[DFT (PBEsol)] FeNiB8 (space group C2/m): mean distance from the Ni site to its 12 nearest neighbours = 2.167 Å